Crystal & System & Theory & Remark & Initial-state Si 2p binding-energy shift caused by the defect (one atom 0.0 Å from the defect's centre) [eV] & Initial-state O 1s binding-energy shift caused by the defect (one atom 1.6 Å from the defect's centre, the lower in value of 2 sorts there) [eV] & Initial-state O 1s binding-energy shift caused by the defect (mean over 2 atoms 1.6 Å from the defect's centre, the higher in value of 2 sorts there) [eV] & Initial-state O 1s binding-energy shift caused by the defect (one atom 1.8 Å from the defect's centre) [eV] & Initial-state Si 2p binding-energy shift caused by the defect (one atom 2.5 Å from the defect's centre) [eV] & Initial-state Si 2p binding-energy shift caused by the defect (one atom 2.8 Å from the defect's centre) [eV] \\
\hline
SiO$_2$ on (001) silicon (model 2) & Si dangling bond (backed by three O) (charge +1; 1.5 Å into the amorphous SiO2 from the interface; nearest its centre are Si at 0.0 Å, O at 1.6 Å and O at 1.6 Å) in a stack & PBEsol on HSE06 geometries & atoms' shifts narrowly missed their lab check; one small model of the interface & 1.85 & 0.97 & 1.12 & 2.51 & 1.34 & 0.75 \\